Calculated properties

melt-quenched amorphous Sn0.4Ga0.26Zn0.21Al0.13O1.59 by r2SCAN meta-GGA (remark: a learned potential made the glass) -> total dielectric constant (electronic + ionic) 13.2